DFT results

revPBE predicts that α-yttrium dicarbide has a density of states within about 0.2 eV of the Fermi level of 0.263 states/eV per atom and a mean Fermi velocity of 9.180 10⁵ m/s.

DFT (PBE) gives the Co-Cu compound Co2Cu (No. 140) (at 3 GPa) a density of states within about 0.2 eV of the Fermi level of 1.125 states/eV per atom, a spin polarisation near the Fermi level of -71.54 % and a largest spin moment on one atom of 1.693 μB.